We ran HSE06 on the (0 1 0) MgVO3 surface in Cmcm (film thickness 20.3 Å) and found that its theoretical VBM–CBM gap is 3.59 eV.
When Ta4CrFe3 in P4/mmm is calculated with PBEsol, the D(E) averaged from about 0.4 eV below to about 0.4 eV above EF is 0.816 states/eV per atom, the spin polarization near the Fermi level is 41.42 % and the highest spin magnetic moment among all atomic sites is 1.049 μ_B.
We ran TASK on the point defect V_Pb⁰ (site 4 of 4) in Pb7HgTe8 in Pmmm (simulation box of 32 atoms) and found that its theoretical maximum gap around the Fermi energy is 0.380 eV and its theoretical HOMO-LUMO gap is 0.000 eV.
When the point defect Pt_Ni in RhNiCu2Al4 in C2 (1-in-4 replacement) is calculated with r2SCAN+rVV10, the D(E) averaged from about 0.4 eV below to about 0.4 eV above EF is 0.298 states/eV per atom.
When the point defect V_In⁰ in Zr6PtIn in Pm-3 (relative to the pure elements, supercell of 32 atoms) is calculated with PBEsol, the formation enthalpy is 3.87 eV.
When Re substituting for Mo in NbMoCr4 in F-43m (1 in 4) is calculated with r2SCAN, the lattice parameter a is 6.829 angstrom, the ⟨dNN⟩ (dopant site, 16-fold coordination) is 2.854 angstrom and the change in cell volume per atom is -0.555 %.
When the (110) surface of Ca4FeO5 in I4/m (10.4 Å film) is calculated with r2SCAN, the average nearest-neighbor distance is 2.182 angstrom, the z_max − z_min of the slab's atomic positions is 9.178 angstrom and the minimum atomic pair distance r_min is 1.977 angstrom.
We ran PBEsol on the point defect Si_Sn in Pt6PdSn in P4/mmm (1-in-4 replacement) and found that its D(E) averaged from about 0.4 eV below to about 0.4 eV above EF is 0.990 states/eV per atom.
We ran SevenNet-0 (machine-learned potential) on the (1 1 0) Bi2SeO6 surface in Ccce (film thickness 8.0 Å) and found that its surface energy is 0.20 J/m².
We ran PBEsol on Cd substituting for Mg (6-fold site) in CaMg4Rh in Pmma (1 in 16) and found that its substitutional energy is -0.12 eV.
When a two-dimensional crystal of WSTe in Pmma (2L) is calculated with r2SCAN, the electron affinity (EA) is 3.77 eV.
We ran PBEsol+SOC on the (001) surface of Ba2CoN2 in I4/mmm (6.3 Å film) and found that its D(E) averaged from about 0.2 eV below to about 0.2 eV above EF is 0.461 states/eV per atom, its highest spin magnetic moment among all atomic sites is 0.812 μ_B and its maximum absolute local orbital moment is 0.005 μ_B.